Simulation summary

compound	symmetry	method	net magnetic moment μ [μ_B/atom]
LiBeSi	P4/nmm, #129	PBE	0.00
ThCH	P-3m1, #164	r2SCAN+rVV10	0.00
tolovkite (IrSbS)	P2₁3, #198	r2SCAN	0.00
NiGeS	Cc	r2SCAN	0.00
BiTeBr (bismuth tellurobromide)	Pnma, #62	r2SCAN+rVV10	0.00
BaTi₂P₂O	P4/mmm, #123	r2SCAN	0.00
Ca₂Mg₃Cd	P6₃/mmc, #194	r2SCAN	0.00
ScHfC2	R-3m	r2SCAN	0.00
Ti₂MoAl	Fm-3m, #225	r2SCAN	0.00
YCdIn₂	P4/mmm, #123	PBE	0.00
UCo	I2₁3, #199	r2SCAN	0.00
LiSnP	P6₃mc, #186	LAK	0.00